First-principles data

HN(CH₃)₂* -> N(CH₃)₂* + H* on γ-TiAl(110) with Al termination / harmonic transition-state theory on RPBE//rev-vdW-DF2 / log10 k_fwd (s⁻¹) at 200 °C: 2.4 / log10 k_fwd (s⁻¹) at 300 °C: 4.3 / log10 k_fwd (s⁻¹) at 400 °C: 5.7 / log10 of the site-normalized backward rate constant in s⁻¹ at unit coverages, 300 °C: 3.0 / log10 of the reactive sticking coefficient at 300 °C: -8.4
RuO₃* → RuO₂* + O* on Ru(0001) precovered with 9.8 O/nm², cell cross-section 1.02 nm^2 / harmonic transition-state theory on optB88-vdW//rev-vdW-DF2 (remark: the same calculation in rev-vdW-DF2 missed its lab check on clean surfaces' barriers) / log10 k_fwd (s⁻¹) at 200 °C: 8.6 / log10 k_fwd (s⁻¹) at 300 °C: 9.4 / log10 k_fwd (s⁻¹) at 400 °C: 10.0 / log10 of the site-normalized backward rate constant in s⁻¹ at unit coverages, 300 °C: 6.9
reaction Ti(N(CH3)2)4* → Ti(CH3NCH2)(N(CH3)2)3* + H* on Al-terminated Al3Ti(110) / harmonic transition-state theory on RPBE//rev-vdW-DF2 (remark: the barrier may be too low, as DFT didn't follow the whole path; the reactant is unbound in this method, so this means little) / log10 k_fwd (s⁻¹) at 200 °C: 2.5 / log10 k_fwd (s⁻¹) at 300 °C: 4.4 / log10 k_fwd (s⁻¹) at 400 °C: 5.8
reaction W(N(CH3)2)* → W* + N(CH3)2* on Si-terminated tetragonal WSi2(112) / harmonic transition-state theory on RPBE//rev-vdW-DF2 (remark: the saddle has no imaginary mode on a rigid slab; the barrier may be too low, as DFT didn't follow the whole path) / log10 k_fwd (s⁻¹) at 200 °C: -5.6 / log10 k_fwd (s⁻¹) at 300 °C: -2.7 / log10 k_fwd (s⁻¹) at 400 °C: -0.6 / log10 of the site-normalized backward rate constant in s⁻¹ at unit coverages, 300 °C: 4.3
dissociation of adsorbed CH₃CCH₃ into CH₃CCH₂* and H* on Si-terminated C54 TiSi₂(111) / harmonic transition-state theory on r2SCAN+rVV10//rev-vdW-DF2 (remark: the same calculation in rev-vdW-DF2 missed its lab check on barriers) / log10 k_fwd (s⁻¹) at 200 °C: 9.4 / log10 k_fwd (s⁻¹) at 300 °C: 10.0 / log10 k_fwd (s⁻¹) at 400 °C: 10.4 / log10 of the site-normalized backward rate constant in s⁻¹ at unit coverages, 300 °C: 7.0
reaction NiCp(NO)* → Ni(NO)* + (Cp)* on Si-terminated NiSi2(111) / harmonic transition-state theory on RPBE//rev-vdW-DF2 / log10 k_fwd (s⁻¹) at 200 °C: 11.6 / log10 k_fwd (s⁻¹) at 300 °C: 11.9 / log10 k_fwd (s⁻¹) at 400 °C: 12.1 / log10 of the site-normalized backward rate constant in s⁻¹ at unit coverages, 300 °C: 7.5 / log10 of the reactive sticking coefficient at 300 °C: -4.1
reaction SiOCH(CH2N(CH3)2)(CH3)* → dmap* + Si* on Cu(111), dmap: 1-dimethylamino-2-propoxide / harmonic transition-state theory on optB88-vdW//rev-vdW-DF2 (remark: the same calculation in rev-vdW-DF2 missed its lab check on barriers) / log10 k_fwd (s⁻¹) at 200 °C: 0.9 / log10 k_fwd (s⁻¹) at 300 °C: 3.0 / log10 k_fwd (s⁻¹) at 400 °C: 4.4 / log10 of the site-normalized backward rate constant in s⁻¹ at unit coverages, 300 °C: 9.6
TaCl(a) → Ta(a) + Cl(a) dissociation step on the Al-terminated Al₃Ta(110) facet / harmonic transition-state theory on RPBE//rev-vdW-DF2 / log10 k_fwd (s⁻¹) at 200 °C: 1.2 / log10 k_fwd (s⁻¹) at 300 °C: 3.1 / log10 k_fwd (s⁻¹) at 400 °C: 4.5 / log10 of the site-normalized backward rate constant in s⁻¹ at unit coverages, 300 °C: 11.2
NiSi(010) surface step SiH₃(ad) → SiH₂(ad) + H(ad) (Ni/Si-terminated, cell edges b < a < c) / harmonic transition-state theory on optB88-vdW//rev-vdW-DF2 (remark: the same calculation in rev-vdW-DF2 missed its lab check on barriers; a pose with a barely broken bond is lower) / log10 k_fwd (s⁻¹) at 200 °C: 8.0 / log10 k_fwd (s⁻¹) at 300 °C: 8.8 / log10 k_fwd (s⁻¹) at 400 °C: 9.3
elementary step SiCl₃* + * → SiCl₂* + Cl* on Ir(111) / harmonic transition-state theory on optB88-vdW//rev-vdW-DF2 (remark: the same calculation in rev-vdW-DF2 missed its lab check on barriers) / log10 k_fwd (s⁻¹) at 200 °C: 7.7 / log10 k_fwd (s⁻¹) at 300 °C: 8.5 / log10 k_fwd (s⁻¹) at 400 °C: 9.1 / log10 of the site-normalized backward rate constant in s⁻¹ at unit coverages, 300 °C: 5.8
*Mo(NH₃)(CO)₂ → *Mo(NH₃)(CO) + *CO on β-Mo₂N(001) (Mo/N-terminated) / harmonic transition-state theory on optB88-vdW//rev-vdW-DF2 (remark: the same calculation in rev-vdW-DF2 missed its lab check on barriers; the surface itself rearranges; no saddle, as the path falls straight to the products) / log10 k_fwd (s⁻¹) at 200 °C: 3.5 / log10 k_fwd (s⁻¹) at 300 °C: 5.3 / log10 k_fwd (s⁻¹) at 400 °C: 6.5
surface reaction CH₃CH₂C(O)CCHC(ads) + O(ads) → CH₃CHC(O)CCHC(ads) + OH(ads) on Mo(110) / harmonic transition-state theory on optB88-vdW//rev-vdW-DF2 (remark: the same calculation in rev-vdW-DF2 missed its lab check on barriers) / log10 of the forward reaction rate per site in s⁻¹ at unit coverages and 200 °C: -0.5 / log10 of the forward reaction rate per site in s⁻¹ at unit coverages and 300 °C: 1.7 / log10 of the forward reaction rate per site in s⁻¹ at unit coverages and 400 °C: 3.4 / log10 of the site-normalized backward rate constant in s⁻¹ at unit coverages, 300 °C: 10.3
surface reaction Rh(CH₂CHCH₂)₂(ads) + O(ads) → Rh(CH₂CHCH₂)(ads) + CH₂CH(CH₂)O(ads) on Rh(211) / harmonic transition-state theory on RPBE//rev-vdW-DF2 (remark: the path may rise further; a much lower path may exist; only an estimate, as no saddle converged) / log10 of the forward reaction rate per site in s⁻¹ at unit coverages and 200 °C: -15.9 / log10 of the forward reaction rate per site in s⁻¹ at unit coverages and 300 °C: -10.9 / log10 of the forward reaction rate per site in s⁻¹ at unit coverages and 400 °C: -7.3 / log10 of the site-normalized backward rate constant in s⁻¹ at unit coverages, 300 °C: -2.3
reaction NH2* → NH* + H* on Si-terminated ZrSi2(021) (axes c < a < b) / harmonic transition-state theory on rev-vdW-DF2 (remark: this method missed its lab check on barriers) / log10 k_fwd (s⁻¹) at 200 °C: 1.3 / log10 k_fwd (s⁻¹) at 300 °C: 3.3 / log10 k_fwd (s⁻¹) at 400 °C: 4.8 / log10 of the site-normalized backward rate constant in s⁻¹ at unit coverages, 300 °C: 1.5
surface reaction CH₂CHCH_ads → CHCHCH_ads + H_ads on HfN(100), Hf/N termination / harmonic transition-state theory on optB88-vdW//rev-vdW-DF2 (remark: the same calculation in rev-vdW-DF2 missed its lab check on barriers; the program warned about an electronic state) / log10 k_fwd (s⁻¹) at 200 °C: 3.7 / log10 k_fwd (s⁻¹) at 300 °C: 5.3 / log10 k_fwd (s⁻¹) at 400 °C: 6.4 / log10 of the site-normalized backward rate constant in s⁻¹ at unit coverages, 300 °C: 5.6
splitting of chemisorbed CH₃CH(CH₃)NH₂ into adsorbed CH₃CH(CH₃)NH and a hydrogen adatom on Al-terminated θ-CuAl₂(001) / harmonic transition-state theory on rev-vdW-DF2 (remark: this method missed its lab check on barriers) / log10 k_fwd (s⁻¹) at 200 °C: 5.8 / log10 k_fwd (s⁻¹) at 300 °C: 7.1 / log10 k_fwd (s⁻¹) at 400 °C: 8.0 / log10 of the site-normalized backward rate constant in s⁻¹ at unit coverages, 300 °C: 2.6 / log10 of the reactive sticking coefficient at 300 °C: -0.4
elementary step WO₂F* + * → WO₂* + F* on W(110) / harmonic transition-state theory on rev-vdW-DF2 (remark: this method missed its lab check on barriers) / log10 k_fwd (s⁻¹) at 200 °C: -0.7 / log10 k_fwd (s⁻¹) at 300 °C: 1.6 / log10 k_fwd (s⁻¹) at 400 °C: 3.2 / log10 of the site-normalized backward rate constant in s⁻¹ at unit coverages, 300 °C: 3.0
HfCl₃* → HfCl₂* + Cl* on Si-terminated HfSi(210) (b < c < a) / harmonic transition-state theory on r2SCAN+rVV10//rev-vdW-DF2 (remark: the same calculation in rev-vdW-DF2 missed its lab check on barriers) / log10 k_fwd (s⁻¹) at 200 °C: 2.1 / log10 k_fwd (s⁻¹) at 300 °C: 3.9 / log10 k_fwd (s⁻¹) at 400 °C: 5.1 / log10 of the site-normalized backward rate constant in s⁻¹ at unit coverages, 300 °C: 9.9
AlH(CH₃)₂Cl(ads) → AlH(CH₃)Cl(ads) + CH₃(ads) on mixed-terminated (Al/Rh) RhAl(110) / harmonic transition-state theory on optB88-vdW//rev-vdW-DF2 (remark: the same calculation in rev-vdW-DF2 missed its lab check on barriers; a bond is so stretched that an adsorbate may be little more than its pieces; only an estimate, as no saddle converged) / log10 k_fwd (s⁻¹) at 200 °C: 12.9 / log10 k_fwd (s⁻¹) at 300 °C: 12.9 / log10 k_fwd (s⁻¹) at 400 °C: 12.8
the reaction Ta(N(CH3)2)4(NH)* → Ta(N(CH3)2)4N* + H* on N-terminated ε-TaN(10-11) / harmonic transition-state theory on rev-vdW-DF2 (remark: this method missed its lab check on barriers) / log10 k_fwd (s⁻¹) at 200 °C: 6.9 / log10 k_fwd (s⁻¹) at 300 °C: 7.9 / log10 k_fwd (s⁻¹) at 400 °C: 8.6 / log10 of the site-normalized backward rate constant in s⁻¹ at unit coverages, 300 °C: -1.1
scission of SiOH* into OH* and Si* on an Si-terminated Mo₃Si(110) surface / harmonic transition-state theory on optB88-vdW//rev-vdW-DF2 (remark: the same calculation in rev-vdW-DF2 missed its lab check on barriers) / log10 k_fwd (s⁻¹) at 200 °C: 7.4 / log10 k_fwd (s⁻¹) at 300 °C: 8.3 / log10 k_fwd (s⁻¹) at 400 °C: 8.9 / log10 of the site-normalized backward rate constant in s⁻¹ at unit coverages, 300 °C: 8.2
the reaction Ti(N(CH3)2)2(NH)* + H* → Ti(N(CH3)2)(NH)* + HN(CH3)2* on N/Ti-terminated TiN(100) / harmonic transition-state theory on RPBE//rev-vdW-DF2 (remark: the saddle is only one stage's, and another may be higher; DFT didn't follow the whole path) / log10 of the forward reaction rate per site in s⁻¹ at unit coverages and 200 °C: -0.2 / log10 of the forward reaction rate per site in s⁻¹ at unit coverages and 300 °C: 2.3 / log10 of the forward reaction rate per site in s⁻¹ at unit coverages and 400 °C: 4.0 / log10 of the site-normalized backward rate constant in s⁻¹ at unit coverages, 300 °C: 7.9
reaction cyclo[C(CH2)CCCHCH]* → CH2C(C)CHCHC* on Sc/Si-terminated ScSi(010) (axes c < a < b) / harmonic transition-state theory on rev-vdW-DF2 (remark: this method missed its lab check on barriers) / log10 k_fwd (s⁻¹) at 200 °C: 2.6 / log10 k_fwd (s⁻¹) at 300 °C: 4.5 / log10 k_fwd (s⁻¹) at 400 °C: 5.8 / log10(k_−1/s⁻¹), reverse step, T = 300 °C: 8.8
fragmentation of adsorbed Al(C₂H₅)₃F into Al(C₂H₅)₂F and C₂H₅ adspecies on Al-terminated RuAl(100) / harmonic transition-state theory on rev-vdW-DF2 (remark: this method missed its lab check on barriers; no saddle, as the path falls straight to the products) / log10 k_fwd (s⁻¹) at 200 °C: 10.4 / log10 k_fwd (s⁻¹) at 300 °C: 10.3 / log10 k_fwd (s⁻¹) at 400 °C: 10.2 / log10 of the site-normalized backward rate constant in s⁻¹ at unit coverages, 300 °C: 7.5